Simulation summary

We ran rev-vdW-DF2 on the band of the umbrella of SiH3 bonded to Ge (one mode per cell) at the reacting site after the step SiH3Cl(g) → SiH3* + Cl* (at the two atoms of one dimer (bare Ge and bare Ge)) on otherwise hydrogen-saturated 2×1 silicon (001) surface (2.4 nm² per periodic cell) (remark: not checked against measurements; the product may have lower forms) and found that its infrared intensity (per cell, field normal to the surface) is 120 km/mol.
When the gas-phase oxidative addition RhCp + SiH2Cl2 → Rh(SiH2Cl)CpCl is calculated with collision theory for hard spheres 5 Å across (remark: not checked against measurements; no saddle was found, and the real rate may be far lower; needs a change of spin, so may be far slower; may be far slower at low pressure), the log10 of an upper bound on the rate constant in cm³ molecule⁻¹ s⁻¹ (100 °C, triplet path, high-pressure limit) is -9.6, the log10 of an upper bound on the rate constant in cm³ molecule⁻¹ s⁻¹ (200 °C, triplet path, high-pressure limit) is -9.5, the log10 of an upper bound on the rate constant in cm³ molecule⁻¹ s⁻¹ (300 °C, triplet path, high-pressure limit) is -9.5 and the log10 of an upper bound on the rate constant in cm³ molecule⁻¹ s⁻¹ (400 °C, triplet path, high-pressure limit) is -9.4.
We ran RPBE//rev-vdW-DF2 on *CH₂CHCHC → *CHCHCHC + *H on the Al/Ni-terminated NiAl(110) facet and found that its activation barrier from the adsorbed reactant is 0.87 eV.
We ran HSE06 (relaxed in HSE06) + transition-state theory with r²SCAN prefactors on H interstitial in amorphous Ga-Zn-O (Ga:Zn = 1:1) (simulation cell of 162 atoms, sample ID 1) (remark: a learned potential made the glass; the activation energy is too high, to judge by measurements) and found that its log10 of the defect's diffusivity in cm²/s (at 100 °C, Fermi level at the conduction band minimum, with trapping at charge -1) is -18.0, its log10 of the defect's diffusivity in cm²/s (at 200 °C, Fermi level at the conduction band minimum, with trapping at charge -1) is -14.3, its log10 of the defect's diffusivity in cm²/s (at 300 °C, Fermi level at the conduction band minimum, with trapping at charge -1) is -11.9 and its log10 of the defect's diffusivity in cm²/s (at 400 °C, Fermi level at the conduction band minimum, with trapping at charge -1) is -10.2.
We ran HSE06-D3(BJ)//r²SCAN+rVV10 on the reaction OH* + APTES → C9H22NO3Si* + H2O (APTES = (3-aminopropyl)triethoxysilane) on amorphous Al₂O₃ film surface with an areal OH density of 7.2/nm² (in-plane cell area 1.11 nm²) (remark: r2SCAN+rVV10 missed its lab check on barriers; a lower path may exist; crowded by its periodic images; one patch of a glass that a learned potential made; the slab has a lower form) and found that its activation barrier (from the adsorbed state) is 1.63 eV and its transition-state energy (relative to the separated reactants) is -0.72 eV.
We ran PBEsol ΔSCF on r²SCAN+rVV10 geometries on a Cl atom (in Cl3Hf; bonded to Hf; one of 3 alike) of the adsorbed product of the step O-H* + HfCl4 → O-HfCl3* + HCl on amorphous SiO2 with 4.1 OH per nm² (coverage 0.69 per nm²) (remark: not checked against measurements; one small patch, and a learned potential made the glass; the surface is metastable, as it has a lower form; the product may have lower forms) and found that its core-level Cl 2p3/2 binding-energy shift (relative to Cl bonded to Hf in gaseous HfCl4) is -1.23 eV.
When a-In-Ga-Zn-O (In:Ga:Zn = 3:1:2) containing an H_i defect is calculated with r2SCAN meta-GGA (remark: a learned potential made the glass; not checked against measurements; the RPA puts such levels lower in energy), the standard deviation over sites of the transition level (+1/-1, counting only the hydride at -1) is 0.22 eV.
We ran scalar-relativistic r²SCAN on a neutral Na atom interacting with a neutral Si atom in vacuum (different orbitals for different spins, lowest state found) and found that its expectation value of S² (1.4 Å apart) is 3.75, its expectation value of S² (1.5 Å apart) is 3.75, its expectation value of S² (1.6 Å apart) is 3.75, its expectation value of S² (1.8 Å apart) is 3.75, its expectation value of S² (2 Å apart) is 3.75 and its expectation value of S² (2.2 Å apart) is 3.75.
We ran LC-ωPBE-D3(BJ)/SMD//B3LYP-D4 on rupture of the Si–O bond of Si(OH)₂F-OSi(OH)₃ (a molecular model of SiO₂) on water attack assisted by 1,2-diaminoethane in aqueous medium (3 additional explicit water molecules, 1 M etchant, associative mechanism) (remark: this method missed its lab check) and found that its Gibbs energy barrier at 25 °C (largest rise from the reactants or any minimum reached first) is 45.8 kJ/mol and its log10 of the Eyring rate per bond in s⁻¹ (25 °C, 1 mol/L of etchant) is 4.8.
When RhH(CO)₂ adsorbed on the Al/Rh-terminated RhAl(110) surface is calculated with RPBE//rev-vdW-DF2 (remark: the same calculation in rev-vdW-DF2 missed its lab check), the formation energy (against Rh(s), CH4(g), H2O(g) and H2(g)) is 2.76 eV.
We ran transition-state theory on RPBE//r²SCAN+rVV10 on the ligand transfer O* + SO2Cl2 → O-SO2Cl* + Cl*, which hands Cl to a top Hf atom (originally bonded to 6 O) on clean m-HfO₂(1̄11) (1.31 nm² slab cell) (remark: not checked against measurements; the barrier may be largely the molecule's release from another site; the ligand ends on another atom; this method's largest rise lies between other states) and found that its log10 of the rate of crossing the barrier in s⁻¹ (from the gas at 1 Torr, per free site, 150 °C) is -9.5, its log10 of the rate of crossing the barrier in s⁻¹ (from the gas at 1 Torr, per free site, 250 °C) is -7.6 and its log10 of the rate of crossing the barrier in s⁻¹ (from the gas at 1 Torr, per free site, 350 °C) is -6.3.
When the reaction Ge (adatom) + Si (top layer) → Ge (top layer) + Si (adatom) (incorporation of an adatom) on 2×1-reconstructed clean Si(001) surface at +1.5% biaxial in-plane strain (in-plane supercell area 2.44 nm²) is calculated with rev-vdW-DF2//r²SCAN+rVV10 (remark: not checked against measurements), the incorporation energy (negative if favourable) is 0.05 eV.
We ran r²SCAN ΔSCF on r²SCAN+rVV10 geometries on a surface Si atom (bonded to 4 Ni and Si, and to C of the adsorbate; level with the adsorbate-free surface's top heavy atom; one of 2 alike) beside reacted hexafluorobutadiene (split into C4F5 (on Ni and Si) and F (on Si)) on bare NiSi(010), in the setting Pnma, whose b is the shortest axis (coverage 0.89 per nm²) (remark: its lab check passed, but had no case like this; the thin slab distorts; the surface is metastable, as it has a lower form; other products may be lower) and found that its core-level Si 2p3/2 binding energy (from the Fermi level, calibrated to one measured line) is 99.08 eV, its core-level Si 2p3/2 binding-energy shift (relative to the substrate's own line) is -0.49 eV, its initial-state part of the Si 2p3/2 shift (relative to the substrate's own line) is -0.50 eV and its final-state (screening) part of the Si 2p3/2 shift (relative to the substrate's own line) is 0.01 eV.
We ran rev-vdW-DF2 on solid In(C11H24N3)3 (C11H24N3 has SMILES CCN(CC)C(=NC(C)C)[N-]C(C)C) (molecular crystal in the C2/c structure, primitive cell of 2 formula units) (remark: this method missed its lab check on differences between like compounds; this functional's sublimation energies depend on the pseudopotentials) and found that its static sublimation energy (no vibrations) is 163.3 kJ/mol, its sublimation enthalpy at 298 K (estimated as the static energy minus 2RT) is 158.4 kJ/mol, its energy to separate the crystal into unrelaxed molecules is 175.3 kJ/mol and its energy change of a free molecule on relaxing from its shape in the crystal is -11.9 kJ/mol.
When LuCd₂ [P6/mmm] (after r2SCAN structural relaxation) is calculated with r2SCAN meta-GGA (remark: the lattice has imaginary phonons at 295 K in one or more functionals), the product ρλ of resistivity and mean free path (constant mean free path, along a) is 13.2 ×10⁻¹⁶ Ω m², the product ρλ of resistivity and mean free path (constant mean free path, along c) is 7.57 ×10⁻¹⁶ Ω m² and the product ρλ of resistivity and mean free path (constant mean free path, from the conductivity's mean over directions) is 10.6 ×10⁻¹⁶ Ω m².
We ran detailed balance with unit sticking on optB88-vdW//rev-vdW-DF2 on Al(CH3)ClF adsorbed on Al-terminated Al3Ti(110) (remark: the same calculation in rev-vdW-DF2 missed its lab check on binding energies) and found that its log10 of the desorption rate constant in s⁻¹ (200 °C) is -1.2, its log10 of the desorption rate constant in s⁻¹ (300 °C) is 2.0 and its log10 of the desorption rate constant in s⁻¹ (400 °C) is 4.2.